First-principles data

* Cu4Pt4Au (Imm2): PET-OMAD-S (machine-learned potential) formation energy -0.08 eV/atom
* Lu3ScH4O4Se4 (Cm): DFT (PBEsol) formation energy -1.94 eV/atom
* RuCo2Cu (I-4m2): DFT (PBEsol) (remark: doubtful) formation energy 0.26 eV/atom
* MnNiN2 (I-42d): MACE-MPA-0 (machine-learned potential) formation energy -0.09 eV/atom
* NbVO5 (Pmn2_1, No. 31): rVV10 formation energy -2.62 eV/atom
* Hf2ZnSi (P2_1/m, No. 11): BEEF-vdW (remark: doubtful: it includes the strain energy of another functional's geometry) formation energy -0.50 eV/atom
* Pt3Ni2Al (Cmmm): HSE06 hybrid DFT (remark: doubtful: it includes the strain energy of another functional's geometry) formation energy -0.69 eV/atom
* ScBi4SbTe9 (Cm, No. 8): r2SCAN+rVV10 (remark: doubtful: it includes the strain energy of another functional's geometry) formation energy -0.43 eV/atom